DFT results

| formula | symmetry | theory | formation energy [eV per atom] |
|---|---|---|---|
| SnPd3 | P6_3/mmc, no. 194 | SCAN+rVV10 | -0.47 |